Simulation summary

Within r²SCAN, ScAu₂Ga (space group P4/mmm, no. 123) is found to have a total magnetic moment per atom of 0.00 μB/atom. Cd₁₅Zn₁₆HfSiTe₃₁ (space group Cm, no. 8) was studied in r²SCAN, where its calculated density equals 5.63 g cm⁻³, its E_compound − E_competing phases equals 68 meV per atom and its cohesive energy Ec equals 2.40 eV per atom. Within r2SCAN+rVV10, RaBaCuScO₃Te (space group P4/nmm, no. 129) is found to have a mean atomic volume of 19.2 Å3/atom. NaCaSiTe₃ (space group C2/m, no. 12) was studied in r²SCAN, where its calculated density equals 3.99 g cm⁻³, its E_compound − E_competing phases equals 2 meV per atom and its cohesive energy Ec equals 3.46 eV per atom. The (310) surface of RuTa4Te4 (space group Ibam) (slab: large) was studied in learned potential, on a structure that it relaxed and DFT didn't, where its ΔE_H* (MLFF energy and relaxation, not DFT-relaxed) equals 0.47 eV, its E_ads of OOH (MLIP energy and geometry, no DFT relaxation) equals 3.95 eV and its E_ads(H) − E_ads(OOH) (ML potential energies and geometry, not DFT-relaxed) equals -3.48 eV. The (011̄2) surface plane of LaZr₂N₃ (space group P3̄m1, no. 164) was studied in r²SCAN, where its electron work function equals 1.83 eV. SrCa₃Cu₄N₄ (space group P4̄2m, no. 111) was studied in the study of doping limits (r2SCAN, against HSE06's band edges), where its EC − EF at the n-type doping limit equals -0.72 eV and its lowest Fermi level attainable by p-type doping, referenced to the VBM equals -0.59 eV. NaTa₇Nb₂W₄Se₂ (space group P4/mmm, no. 123) was studied in r²SCAN, where its incompressibility equals 146 GPa. Within r²SCAN, Co₁₃Ge₃ (space group Pm3̄m, no. 221) is found to have a maximum local magnetic moment of 2.15 Bohr magnetons, a saturation magnetic polarisation Js of 1.40 T, an abs(P(EF)) of 49 % and an energetic preference for ferromagnetism over the lowest-lying alternative ordering of 43 meV per magnetic atom. Within HSE06, Tl₃TaO₄ (space group Pmn2₁, no. 31) is found to have a formation energy of -1.60 eV per atom. Ca8(OH)14Te·H2O (space group Cm) was studied in HSE06, where its calculated smallest valence-to-conduction band separation at the same k-point equals 3.85 eV. Within r²SCAN, Ca₃HfSi₂O₉ (space group P2₁/c, no. 14) is found to have a total magnetic moment per atom of 0.00 μB/atom.